Simulation summary

r²SCAN gives Ge substituting for Cu at the Σ5 (310)[001] symmetric tilt grain boundary in fcc Cu (one Ge atom per 0.20 nm² of boundary, pulled along its normal at 0 K with the lateral lattice held, 40-site bicrystal 3.6 Å across at its narrowest with boundaries 12 Å apart, strain counted from the clean bicrystal's length, tension positive) (remark: not fully relaxed) a normal traction at 14.25% strain of 9.4 GPa, a normal traction at 15% strain of 9.1 GPa, a normal traction at 18% strain of 9.0 GPa and a normal traction at 21% strain of 9.4 GPa.